{"formula": "intermetallic TiNbGaAl", "sg": "Pmmm", "case": "+1% biaxial strain parallel to (100)", "xc": "PET-OMat-S (machine-learned potential)", "strain energy per atom [meV atom⁻¹]": 1.757, "mean in-plane stress σ_∥ (positive = tensile) [GPa]": 1.416}
{"formula": "bismuth indate (BiInO3)", "sg": "Pna2_1", "case": "(001) plane strained biaxially by +2.4%, remaining dimensions unchanged", "xc": "PBEsol", "strain energy per atom [meV atom⁻¹]": 13.28, "mean in-plane stress σ_∥ (positive = tensile) [GPa]": 5.977}
{"formula": "Zn2HfO4 (zinc hafnium oxide)", "sg": "C2/m", "case": "-0.5% biaxial strain parallel to (010)", "xc": "r²SCAN+D3(BJ)-ATM", "strain energy per atom [meV atom⁻¹]": 0.418, "mean in-plane stress σ_∥ (positive = tensile) [GPa]": -1.058}
{"formula": "α-titanium", "sg": "P6_3/mmc", "case": "+1.5% biaxial strain parallel to (10-10)", "xc": "spline MEAM (force field)", "strain energy per atom [meV atom⁻¹]": 4.109, "mean in-plane stress σ_∥ (positive = tensile) [GPa]": 2.475}
{"formula": "Li", "sg": "Im-3m", "case": "-2.4% uniaxial strain along [001]", "xc": "PET-OMAD-S (machine-learned potential)", "strain energy per atom [meV atom⁻¹]": -0.004, "σ (uniaxial, tension positive) [GPa]": -0.033}
{"formula": "KAuC2 (potassium gold carbide)", "sg": "P4_2/mmc", "case": "(001) plane strained biaxially by +2.4%, remaining dimensions unchanged", "xc": "PBEsol", "strain energy per atom [meV atom⁻¹]": 19.20, "mean in-plane stress σ_∥ (positive = tensile) [GPa]": 4.910}
{"formula": "Ti2ZrNi4Sb4 (titanium zirconium nickel antimonide)", "sg": "I-42m", "case": "[100], [001] shear strain component = +3%", "xc": "PBEsol", "strain energy per atom [meV atom⁻¹]": 3.330, "τ_shear [GPa]": 1.916}
{"formula": "CdPb6STe6", "sg": "R3m", "case": "+1.5% biaxial strain parallel to (0001)", "xc": "r²SCAN", "strain energy per atom [meV atom⁻¹]": 2.955, "mean in-plane stress σ_∥ (positive = tensile) [GPa]": 0.956}
{"formula": "ordered Sc0.5Ga0.25Al0.25N", "sg": "I-4", "case": "+2.4% biaxial strain parallel to (001)", "xc": "r²SCAN", "strain energy per atom [meV atom⁻¹]": 4.982, "mean in-plane stress σ_∥ (positive = tensile) [GPa]": 2.495}
{"formula": "InLiSSe", "sg": "I2_12_12_1", "case": "+3% uniaxial strain parallel to [100]", "xc": "PBEsol", "strain energy per atom [meV atom⁻¹]": 1.510, "σ (uniaxial, tension positive) [GPa]": 0.699}
{"formula": "CsI2", "sg": "C2/m", "case": "+1% biaxial strain in the (100) plane", "xc": "PET-OMAD-S (machine-learned potential)", "strain energy per atom [meV atom⁻¹]": 0.427, "mean in-plane stress σ_∥ (positive = tensile) [GPa]": 0.129}
{"formula": "SiGe", "sg": "P63mc", "case": "+1% biaxial strain in the (10-10) plane, other dimensions held", "xc": "Tersoff (force field)", "strain energy per atom [meV atom⁻¹]": 2.762, "mean in-plane stress σ_∥ (positive = tensile) [GPa]": 2.036}
{"formula": "ordered Mg0.25Zn0.75S", "sg": "P-43m", "case": "(001) plane strained biaxially by -4.5%, remaining dimensions unchanged", "xc": "OFR2", "strain energy per atom [meV atom⁻¹]": 45.83, "mean in-plane stress σ_∥ (positive = tensile) [GPa]": -8.758}
{"formula": "ZnCd2Se3", "sg": "P3m1", "case": "-2% uniaxial strain along [0001]", "xc": "r²SCAN", "strain energy per atom [meV atom⁻¹]": 2.414, "σ (uniaxial, tension positive) [GPa]": -1.426}
{"formula": "intermetallic NiAg5", "sg": "Cmmm", "case": "+0.75% biaxial strain parallel to (001)", "xc": "EAM (force field)", "strain energy per atom [meV atom⁻¹]": 0.513, "mean in-plane stress σ_∥ (positive = tensile) [GPa]": 0.665}
{"formula": "wurtzite cadmium selenide", "sg": "P6_3mc", "case": "-1.5% uniaxial strain parallel to [11-20]", "xc": "PBEsol", "strain energy per atom [meV atom⁻¹]": 0.906, "σ (uniaxial, tension positive) [GPa]": -0.642}
{"formula": "AsB4PSb2", "sg": "Amm2", "case": "-1.5% biaxial strain parallel to (010)", "xc": "vdW-DF3-opt2", "strain energy per atom [meV atom⁻¹]": 6.785, "mean in-plane stress σ_∥ (positive = tensile) [GPa]": -4.784}
{"formula": "hafnium monosulfide (HfS)", "sg": "I4_1md", "case": "(001) plane strained biaxially by -3%, remaining dimensions unchanged", "xc": "PBEsol", "strain energy per atom [meV atom⁻¹]": 41.54, "mean in-plane stress σ_∥ (positive = tensile) [GPa]": -14.29}
{"formula": "intermetallic VMnAl2", "sg": "F-43m", "case": "-1% uniaxial strain parallel to [110]", "xc": "r²SCAN", "strain energy per atom [meV atom⁻¹]": 0.752, "σ (uniaxial, tension positive) [GPa]": -1.884}
{"formula": "α′-gallium(III) sulfide", "sg": "Cc", "case": "-1% uniaxial strain parallel to [010]", "xc": "r²SCAN", "strain energy per atom [meV atom⁻¹]": 0.393, "σ (uniaxial, tension positive) [GPa]": -0.574}
{"formula": "BaRh2Sn", "sg": "R-3m", "case": "-0.75% uniaxial strain along [0001]", "xc": "PET-OMAD-S (machine-learned potential)", "strain energy per atom [meV atom⁻¹]": 0.345, "σ (uniaxial, tension positive) [GPa]": -0.610}
{"formula": "Cs2KNaOI2", "sg": "Immm", "case": "+1.2% biaxial strain in the (001) plane", "xc": "PET-OMat-S (machine-learned potential)", "strain energy per atom [meV atom⁻¹]": 1.199, "mean in-plane stress σ_∥ (positive = tensile) [GPa]": 0.394}
{"formula": "L12 NbRu3", "sg": "Pm-3m", "case": "ε = +2% along [001], all other strain components zero", "xc": "PET-OMAD-S (machine-learned potential)", "strain energy per atom [meV atom⁻¹]": 6.322, "σ (uniaxial, tension positive) [GPa]": 7.004}
{"formula": "Al2In3N2P3", "sg": "R3m", "case": "-1.2% uniaxial strain parallel to [1-100]", "xc": "PBEsol", "strain energy per atom [meV atom⁻¹]": 1.008, "σ (uniaxial, tension positive) [GPa]": -1.388}
{"formula": "ordered CaTiSn0.5Si0.5O5", "sg": "C2", "case": "+1.5% biaxial strain parallel to (010)", "xc": "rigid-ion Morse (force field)", "strain energy per atom [meV atom⁻¹]": 2.901, "mean in-plane stress σ_∥ (positive = tensile) [GPa]": 2.344}
{"formula": "germanium disulfide (GeS2)", "sg": "I-42d", "case": "-1.2% biaxial strain parallel to (110)", "xc": "MACE-MPA-0 (machine-learned potential)", "strain energy per atom [meV atom⁻¹]": 0.898, "mean in-plane stress σ_∥ (positive = tensile) [GPa]": -0.471}
{"formula": "ordered In0.5Al0.5As0.5Sb0.5", "sg": "Pmm2", "case": "ε = +2.4% along [010], all other strain components zero", "xc": "MACE-MPA-0 (machine-learned potential)", "strain energy per atom [meV atom⁻¹]": 4.501, "σ (uniaxial, tension positive) [GPa]": 2.031}
{"formula": "Sb2SnTe4", "sg": "R-3m", "case": "+1.2% biaxial strain parallel to (0001)", "xc": "r²SCAN+rVV10", "strain energy per atom [meV atom⁻¹]": 2.150, "mean in-plane stress σ_∥ (positive = tensile) [GPa]": 0.863}
{"formula": "γ-molybdenum monocarbide", "sg": "P-6m2", "case": "(10-10) plane strained biaxially by +3%, remaining dimensions unchanged", "xc": "PET-OMAD-S (machine-learned potential)", "strain energy per atom [meV atom⁻¹]": 43.96, "mean in-plane stress σ_∥ (positive = tensile) [GPa]": 21.72}
{"formula": "diyttrium carbide electride", "case": "-1.6% biaxial strain parallel to (0001)", "xc": "PET-OMAD-S (machine-learned potential)", "strain energy per atom [meV atom⁻¹]": 5.484, "mean in-plane stress σ_∥ (positive = tensile) [GPa]": -2.416}
{"formula": "magnesium sesquicarbide (Mg2C3)", "sg": "C2/m", "case": "+2.4% uniaxial strain parallel to [001]", "xc": "LDA", "strain energy per atom [meV atom⁻¹]": 1.557, "σ (uniaxial, tension positive) [GPa]": 2.002}
{"formula": "indium tantalate (InTaO4)", "sg": "Cmmm", "case": "[010], [100] shear strain component = +3%", "xc": "r²SCAN+D3(BJ)-ATM", "strain energy per atom [meV atom⁻¹]": 1.006, "τ_shear [GPa]": 0.879}